Simulation summary

SrCaZr2O6 (space group I-42m), +2% uniaxial strain along [001] by HSE06@PBE → calculated band gap E_g 5.66 eV
Zr2HfO6 (space group P-3m1) by DFT-r2SCAN → calculated band gap E_g 3.95 eV
NbTaLi2O6 (space group No. 146) by GW (G₀W₀@PBE) → calculated band gap E_g 5.15 eV
PdCoMn2 (space group No. 123) by DFT (LDA) → calculated band gap E_g 0.00 eV